Crystal & Case & Method & Remark & Average effective coordination number of Dy & Mean dysprosium bond length ⟨d⟩ [Å] & Mean Bader charge q$_B$ of dysprosium [e] & Dy–Dy nearest-neighbour separation [Å] & Minimum distance between Dy and the oxygen vacancy [Å] & Average change in host bond vectors far from the dopant sites [Å] \\
\hline
vacuum-separated Hf$_{0.5}$Zr$_{0.5}$O$_2$ (001) slab containing 6 cation planes and constructed from the non-centrosymmetric orthorhombic structure (space group Pca2_1) & polarization along c, alternating Hf and Zr planes, 1×2 surface cell, 2 × (OH⁻ on +P, H⁺ on −P), 2 Dy on Hf sites and 1 O vacancy per 53 Å² cell, dopants in the surface cation layer on the −P side & r²SCAN+rVV10 & not checked against measurements; includes a lasting rearrangement of the host & 5.4 & 2.243 & 2.10 & 3.45 & 4.26 & 0.01 \\